Computed values

We ran r2SCAN on PBEsol geometries on Ag solute substituting for Nb at the screw dislocation with Burgers vector 1/2⟨111⟩ in Nb (Im-3m) (1/2⟨111⟩ dislocation, line along ⟨111⟩, one defect every 8.5 Å along the dislocation) (remark: this method missed its lab check in other metals; only the best place tried, as it's hardly bound or is repelled) and found that its binding energy to the dislocation (positive if they attract) is -0.08 eV.